DFT results

MnNaPO$_5$ (P$\bar{1}$, no. 2), under +3% shear between [001] and [010]; r2SCAN; net magnetic moment μ: 0.00 μB per atom